| crystal | symmetry | functional | magnetic moment [μB/atom] |
|---|---|---|---|
| CaCuZnAl3 | P-6m2 | r2SCAN | 0.00 |